First-principles data

PET-OMat-S (machine-learned potential) predicts that LaBi2TiO6 (R3) has a lowest optical-branch frequency at the BZ center (negative for an imaginary mode) of 66.28 cm^-1. SCC-DFTB+LJ (tight binding) predicts that a two-dimensional structure of C (under an in-plane biaxial strain of +1.6%) has a lowest optical-branch frequency at the BZ center (negative for an imaginary mode) of 799.5 cm^-1. CHGNet 0.3.0 (machine-learned potential) predicts that InMnF4 (indium manganese fluoride) (P-43m) (remark: not the ground state) has a lowest optical-branch frequency at the BZ center (negative for an imaginary mode) of -71.59 cm^-1. DFT-PBE gives a two-dimensional structure of WSeTe a lowest optical-branch frequency at the BZ center (negative for an imaginary mode) of 136.4 cm^-1. DFT-PBE predicts that a two-dimensional structure of Ga2SeS has a lowest optical-branch frequency at the BZ center (negative for an imaginary mode) of 58.26 cm^-1. MACE-MPA-0 (machine-learned potential) gives a two-dimensional structure of FeSe (iron selenide) a lowest optical-branch frequency at the BZ center (negative for an imaginary mode) of 106.1 cm^-1. DFT-PBEsol gives a two-dimensional structure of IrO2 (iridium oxide) a lowest optical-branch frequency at the BZ center (negative for an imaginary mode) of 395.3 cm^-1. PET-OMAD-S (machine-learned potential) gives zinc-blende GaP (biaxially strained by +2% in the (110) plane) a lowest optical-branch frequency at the BZ center (negative for an imaginary mode) of 329.1 cm^-1.